DFT results

r²SCAN with HSE06 band edges predicts that vanadium on the tin site in LiNbO3-type magnesium metastannate (under the most favorable growth conditions for the defect) has a formation energy (charge +1, Fermi level at VBM) of -2.14 eV, a formation energy (charge 0, Fermi level at VBM) of 0.74 eV and a formation energy (charge -1, Fermi level at VBM) of 4.45 eV. r²SCAN with HSE06 band edges gives P_Si in 24R-carborundum (3a site, fractional coordinates 0, 0, 0.46, growth limit where the defect forms most readily) a formation energy (charge +1, Fermi level at VBM) of -1.40 eV and a formation energy (charge 0, Fermi level at VBM) of 1.14 eV. r²SCAN with HSE06 band edges gives Mgᵢ in MgPdPt₂O₆ [Cmmm, No. 65] (reservoirs: phases into which the host would decompose) (remark: further charges may be stable) a formation energy (charge +2, Fermi level at VBM) of 2.20 eV. r²SCAN with HSE06 band edges gives Hf on Sm's site in SmOF [R-3m] (in the growth that favours it most) a formation energy (charge +1, Fermi level at VBM) of -3.94 eV. r²SCAN with HSE06 band edges gives Si_Ga in ordered Ga₀.₅Al₁.₅O₃ [P1̄, No. 2] (under the most favorable growth conditions for the defect) (remark: further charges may be stable) a formation energy (charge +1, Fermi level at VBM) of -3.04 eV and a formation energy (charge -1, Fermi level at VBM) of 9.22 eV. r²SCAN with HSE06 band edges predicts that V_O in BaSrMgSi₂O₇ [P2₁, No. 4] (2a site, fractional coordinates 0.24, 0.69, 0.13, growth limit where the defect forms most readily) (remark: further charges may be stable) has a formation energy (charge +1, Fermi level at VBM) of -1.93 eV and a formation energy (charge 0, Fermi level at VBM) of 1.18 eV. r²SCAN+rVV10 with HSE06 band edges predicts that Al_Sn in Ag₂BeSnSe₄ [I4̄, No. 82] (under the most favorable growth conditions for the defect) has a formation energy (charge 0, Fermi level at VBM) of 0.84 eV and a formation energy (charge -1, Fermi level at VBM) of 0.90 eV. r²SCAN with HSE06 band edges predicts that In vacancy in Bi3In5S12 [C2/m] (site 2c at 0 0 0.5, in the growth that favours it most) (remark: further charges may be stable) has a formation energy (charge +1, Fermi level at VBM) of 0.94 eV, a formation energy (charge -1, Fermi level at VBM) of 3.01 eV and a formation energy (charge -3, Fermi level at VBM) of 4.06 eV.